DFT results

[r2SCAN+rVV10 with HSE06 band edges] 1L GaTe contacted by Sb(01-12) (remark: this method failed a lab check: a barrier's change between two contacts, against spectra): electron barrier = 0.726 eV, hole barrier = 1.397 eV